DFT results

Calculations on Cu3AgBr4 [P-43m] (+1% biaxial strain in the (001) plane) with CHGNet 0.3.0+D3(BJ) (machine-learned potential) yield an E(ε) − E(0) of -0.069 meV/atom and an average of the two in-plane principal stresses (tension taken as positive) of -0.002 GPa.
Calculations on 15R-SiC [R3m] (-1.5% biaxial strain in the (0001) plane) with PET-OMat-S (machine-learned potential) yield an E(ε) − E(0) of 8.862 meV/atom and an average of the two in-plane principal stresses (tension taken as positive) of -9.280 GPa.
With Buckingham (force field), we obtain for brookite (TiO$_{2}$) (+1.6% equibiaxial strain in (010)) an E(ε) − E(0) of 3.223 meV/atom and an average of the two in-plane principal stresses (tension taken as positive) of 3.077 GPa.
With PBE+D3(BJ), we obtain for ZrNBr [Pmmn] (+1.6% biaxial strain in the (001) plane, other dimensions held) an E(ε) − E(0) of 6.502 meV/atom and an average of the two in-plane principal stresses (tension taken as positive) of 3.075 GPa.
Calculations on a nanosheet of PdPtAsI (strained -1% along both in-plane axes) with PET-OMAD-S (machine-learned potential) yield an E(ε) − E(0) of 2.303 meV/atom and a mean in-plane 2D stress (positive = tensile) of -1.087 N/m.
Calculations on NaLiCu2Se2 [P4mm] (+1.5% uniaxial strain along [001]) with PW91 yield an E(ε) − E(0) of 0.153 meV/atom and a uniaxial stress σ (positive in tension) of 0.237 GPa.
With PET-OMAD-S (machine-learned potential), we obtain for TlGaSeTe [Fmmm] (-1.6% [100] uniaxial strain) an E(ε) − E(0) of 1.373 meV/atom and a uniaxial stress σ (positive in tension) of -1.028 GPa.
Calculations on CoPdF4 [Cmmm] (+1.5% biaxial strain in the (001) plane, other dimensions held) with CHGNet 0.3.0 (machine-learned potential) yield an E(ε) − E(0) of 2.444 meV/atom and an average of the two in-plane principal stresses (tension taken as positive) of 2.085 GPa.
With MACE-MPA-0 (machine-learned potential), we obtain for Li$_{4}$CoCuIn$_{2}$ [R3m] (+0.75% equibiaxial strain in (11-20)) an E(ε) − E(0) of 0.569 meV/atom and an average of the two in-plane principal stresses (tension taken as positive) of 0.768 GPa.
Calculations on W$_{4}$Se$_{7}$Te [P3m1] (+1% equibiaxial strain in (0001)) with PBE+D3(BJ) yield an E(ε) − E(0) of 2.708 meV/atom and an average of the two in-plane principal stresses (tension taken as positive) of 2.156 GPa.
Calculations on HfZrSe$_{4}$ [C2/m] (sheared by +6.75% between the [010] and [001] axes) with PBE+D3(BJ) yield an E(ε) − E(0) of 15.85 meV/atom and a shearing stress (τ) of 3.027 GPa.
With PET-MAD-S 1.6 (machine-learned potential), we obtain for Mg17La2 [P63/mmc] (-1% biaxial strain in the (11-20) plane) an E(ε) − E(0) of 1.448 meV/atom and an average of the two in-plane principal stresses (tension taken as positive) of -0.968 GPa.
With r²SCAN, we obtain for SnGe$_{4}$SeTe$_{4}$ [Cm] (-2% equibiaxial strain in (010)) an E(ε) − E(0) of 5.571 meV/atom and an average of the two in-plane principal stresses (tension taken as positive) of -1.570 GPa.
With PET-MAD-S 1.6 (machine-learned potential), we obtain for 8H-ZnS (+1% equibiaxial strain in (10-10)) an E(ε) − E(0) of 1.714 meV/atom and an average of the two in-plane principal stresses (tension taken as positive) of 1.361 GPa.
Calculations on Mg$_{2}$CdZnO$_{4}$ [P4/mmm] (-0.5% equibiaxial strain in (100)) with WC yield an E(ε) − E(0) of 0.485 meV/atom and an average of the two in-plane principal stresses (tension taken as positive) of -1.343 GPa.
Calculations on Si$_{2}$CGe [P3m1] (+3% biaxial strain parallel to (0001), zero out-of-plane strain) with PET-OMAD-S (machine-learned potential) yield an E(ε) − E(0) of 16.73 meV/atom and an average of the two in-plane principal stresses (tension taken as positive) of 5.694 GPa.
Calculations on Ca3CdO4 [Cmmm] (-1.5% uniaxial strain along [100], other dimensions held) with r²SCAN yield an E(ε) − E(0) of 2.415 meV/atom and a uniaxial stress σ (positive in tension) of -3.401 GPa.
Calculations on In3AlSb4 [Pmm2] (+1.5% biaxial strain in the (100) plane) with SevenNet-0 (machine-learned potential) yield an E(ε) − E(0) of 2.711 meV/atom and an average of the two in-plane principal stresses (tension taken as positive) of 0.825 GPa.
Calculations on a sheet of HfPtSe2Te2 (+0.75% biaxial strain in its plane) with PET-OMAD-S (machine-learned potential) yield an E(ε) − E(0) of 0.905 meV/atom and a mean in-plane 2D stress (positive = tensile) of 0.486 N/m.
With GGA-PBEsol, we obtain for Al$_{4}$PAs$_{2}$Sb [Pmm2] (+1.6% [100] uniaxial strain) an E(ε) − E(0) of 1.816 meV/atom and a uniaxial stress σ (positive in tension) of 1.552 GPa.
With GGA-PBEsol, we obtain for Co$_{2}$Ni$_{3}$Si$_{10}$ [Immm] (-3% [100] uniaxial strain) an E(ε) − E(0) of 7.638 meV/atom and a uniaxial stress σ (positive in tension) of -6.512 GPa.
With GGA-PBE, we obtain for Li2HgGeO4 [C2221] (+1.5% uniaxial strain along [010]) an E(ε) − E(0) of 0.728 meV/atom and a uniaxial stress σ (positive in tension) of 1.188 GPa.
Calculations on WMoSe$_{4}$ [P-6m2] (+1.5% biaxial strain parallel to (0001), zero out-of-plane strain) with PBE+D3(BJ) yield an E(ε) − E(0) of 6.009 meV/atom and an average of the two in-plane principal stresses (tension taken as positive) of 3.268 GPa.
Calculations on Mg$_{4}$SeTe$_{3}$ [P3m1] (+1.5% biaxial strain parallel to (0001), zero out-of-plane strain) with PET-OMat-S (machine-learned potential) yield an E(ε) − E(0) of 3.675 meV/atom and an average of the two in-plane principal stresses (tension taken as positive) of 1.172 GPa.
Calculations on CdHgS$_{2}$ [P3m1] (-2.4% equibiaxial strain in (10-10)) with Stillinger-Weber (force field) yield an E(ε) − E(0) of 11.20 meV/atom and an average of the two in-plane principal stresses (tension taken as positive) of -3.057 GPa.
With r²SCAN, we obtain for Bi$_{5}$Sb$_{3}$ [R3m] (-1.6% [11-20] uniaxial strain) an E(ε) − E(0) of 1.564 meV/atom and a uniaxial stress σ (positive in tension) of -0.895 GPa.
Calculations on a sheet of In3GaSe3S (+0.75% biaxial strain in its plane) with PET-MAD-S 1.6 (machine-learned potential) yield an E(ε) − E(0) of 0.896 meV/atom and a mean in-plane 2D stress (positive = tensile) of 0.565 N/m.
Calculations on CrCoNi2B4 [Pm] (+0.75% biaxial strain in the (001) plane) with MACE-MPA-0 (machine-learned potential) yield an E(ε) − E(0) of 1.042 meV/atom and an average of the two in-plane principal stresses (tension taken as positive) of 2.760 GPa.
Calculations on TiSiO$_{4}$ [Cmmm] (-1% [001] uniaxial strain) with GGA-PBEsol yield an E(ε) − E(0) of 1.359 meV/atom and a uniaxial stress σ (positive in tension) of -4.745 GPa.
Calculations on MnGeO$_{3}$ [R3c] (-2.4% equibiaxial strain in (0001)) with rigid-ion Morse (force field) (remark: doubtful) yield an E(ε) − E(0) of 16.89 meV/atom and an average of the two in-plane principal stresses (tension taken as positive) of -11.60 GPa.
Calculations on TiGeN$_{2}$O [Cc] (sheared by +2.25% between the [001] and [100] axes) with CHGNet 0.3.0+D3(BJ) (machine-learned potential) yield an E(ε) − E(0) of 0.348 meV/atom and a shearing stress (τ) of 0.281 GPa.
With SevenNet-0 (machine-learned potential), we obtain for Cd$_{3}$ZnSe$_{2}$Te$_{2}$ [P3m1] (-1.5% [0001] uniaxial strain) an E(ε) − E(0) of 0.978 meV/atom and a uniaxial stress σ (positive in tension) of -0.651 GPa.